Calculated properties

| crystal | symmetry | case | theory | remark | conduction-band effective mass [mₑ] | measured |
|---|---|---|---|---|---|---|
| ordered Si₁.₅Ge₀.₅C | Cmc2₁, No. 36 | under uniaxial strain of +1% in the [100] direction, other dimensions fixed | r2SCAN meta-GGA | - | 0.31 | - |
| BAl₄As₄Sb | I4̄m2, No. 119 | - | SCAN | - | 0.21 | - |
| CsRbAs₂O₅ | P1, No. 1 | - | DFT (PBEsol) | - | 1.14 | - |
| ordered As₂Te₁.₅S₁.₅ | Cm, No. 8 | biaxially strained by +2.4% in the (001) plane, cell otherwise fixed | rev-vdW-DF2 | - | 0.22 | - |
| ZrTiPd₂Si₂ | R3m, No. 160 | (112̄0)-plane biaxial strain: +2.4% | DFT (PBEsol) | doubtful | 0.85 | - |
| Ba₃Mg₄Zn₂Sb₆ | P31m, No. 157 | -1.6% axial strain in the [112̄0] direction | DFT (PBEsol) | - | 0.30 | - |
| cubic potassium niobium oxide | - | 16 GPa | WC | - | 0.36 | - |
| In₂GeF₆ | C2/m, No. 12 | - | DFT (PBEsol) | - | 0.51 | - |
| MgHgZn₃Te₅ | Imm2, No. 44 | - | r2SCAN meta-GGA | - | 0.11 | - |
| MgCdHg₂Te₄ | I4̄2m, No. 121 | - | DFT (PBEsol) | doubtful: the gap is so narrow that the bands may be inverted | 0.03 | - |
| C₇H₅Br₂NO₂ | P1̄, No. 2 | - | r2SCAN+D3(BJ) | doubtful | 5.60 | - |
| MnC₁₈N₅H₁₆O₄ | P1̄, No. 2 | - | r2SCAN+SOC | doubtful | 2.97 | - |
| C4H6N2S2Sn | Pmmn | at 2 GPa | rVV10 | - | 1.02 | - |
| Sn₂Cd₃Se₄Te | Imm2, No. 44 | - | r2SCAN meta-GGA | - | 1.21 | - |
| C₂N₄O₄Se₃ | C2/c, No. 15 | with the lattice vectors of C₂N₄O₄S₃ | HSE06+D3(BJ) | - | 1.82 | - |
| GaAl₄As₂Sb₃ | I4̄m2, No. 119 | (001)-plane biaxial strain: -0.5% | AK13 | - | 0.27 | - |
| K₂Ti₄O₉ (potassium tetratitanate) | C2/m, No. 12 | 8 GPa | HSE06 hybrid DFT | doubtful | 2.32 | - |
| LiZnCl₃ | Cmc2₁, No. 36 | - | rev-vdW-DF2 | - | 0.47 | - |
| LiZrPtGa | F4̄3m, No. 216 | - | HSE06 hybrid DFT | - | 1.48 | - |
| carbon dioxide phase III | - | - | EV93 | - | 0.74 | - |
| K2SI3Br3 | Fmm2 | +2.4% biaxial strain in the (001) plane, other dimensions held | HSE06 hybrid DFT | - | 0.34 | - |
| Cd₃Zn₃S₂Se₄ | Pm, No. 6 | (001)-plane biaxial strain: +0.8% | r2SCAN meta-GGA | - | 0.13 | - |
| C4S6 | P21/c | - | TASK | - | 2.00 | - |
| MnBi2S4 | C2/m | spins ferromagnetic | DFT (PBEsol) | doubtful: the gap is so narrow that the bands may be inverted | 0.34 | - |
| AuS₂Cl | C222₁, No. 20 | +1% axial strain in the [100] direction | r2SCAN meta-GGA | - | 0.58 | - |
| HgSe (mercuric selenide) | P3₂21, No. 154 | +1.6% axial strain in the [11̄00] direction | HSE06 hybrid DFT | doubtful: two programs disagree under PBEsol | 0.52 | unstrained HgSe (zinc blende, F-43m): electron mass = 0.03 m_e |
| Be₂CdHgSe₄ | I4̄2m, No. 121 | - | HSE06 hybrid DFT | - | 0.16 | - |
| C₆H₁₀Se₆ | C2, No. 5 | 6 GPa | PBEsol+D3 | - | 1.07 | - |
| Na₃NbS₂Se₂ | Cmm2, No. 35 | - | DFT (PBEsol) | - | 2.27 | - |
| C3H9ClSi | P21/m | at 8 GPa | HSE06+D3 | - | 1.07 | - |
| Al2Ga3N3As2 | C2 | +3% biaxial strain in the (001) plane | HSE06 hybrid DFT | - | 0.14 | - |
| C₈H₁₂S₄ | P1̄, No. 2 | - | r2SCAN+D3(BJ) | doubtful | 2.45 | - |